Simulation summary

1L Sb$_2$Te$_3$ supported on Ag (110) / r²SCAN+rVV10 / unrelaxed work of separation: 0.900 J/m² / spacing: 2.36 Å / work function of the contact: 4.20 eV / change of vacuum level on adding the sheet: 0.0130 eV
hexagonal MgTe (10-10) covered by hexagonal CdSe (11-20) / r²SCAN+rVV10 / work of separation: 0.457 J/m² / shortest distance across: 2.56 Å / interface dipole: -0.191 eV
rhombohedral NaInS$_2$ (10-14)/tetragonal HgCdTe$_2$ (100) [zincblende (110)] heterostructure / r²SCAN+rVV10 with HSE06 band edges / valence offset (film less substrate): -1.20 eV / conduction offset (film less substrate): 1.17 eV
Nb$_6$SnC$_2$P$_3$ (P-6m2, No. 187) / r²SCAN / formation energy: -0.84 eV per atom